DFT-LDA gives VB$_{3}$(11$\bar{2}$0) (space group R$\bar{3}$m) (t$_{film}$ = 5.8 Å) (remark: doubtful: it includes the strain energy of another functional's geometry) a surface energy of 3.91 J/m².
DFT (PBEsol) gives rock-salt indium(III) nitride (space group Fm$\bar{3}$m) a DOS near E$_{F}$ (about ±0.4 eV) of 0.181 states/eV per atom.